{"compound": "F5 K2 Sb1", "space_group": "Cmcm, no. 63", "method": "r²SCAN", "total magnetic moment per atom [μB per atom]": 0.00}
{"compound": "face-centered cubic Cu", "method": "PBE", "total magnetic moment per atom [μB per atom]": 0.00}